Compound; Case; Theory; Hirshfeld spin population per carbonyl ligand (minimum value); Highest integrated spin density on one carbonyl ligand (Hirshfeld partitioning); Hirshfeld spin density on NO; Hirshfeld-integrated spin density ρs on the PMe3 group
gaseous Co(CO)2(NO)(PMe3)⁻; doublet, anion of: dicarbonyl(nitrosyl)(trimethylphosphine)cobalt; ωB97X-D3(BJ); 0.03; 0.15; 1.41; 0.02